Computed values

Crystal  Space group  Theory  net magnetic moment μ [μB/atom]
Ag₂Hg₇P₈Br₆  C2/m, No. 12  DFT-r2SCAN  0.00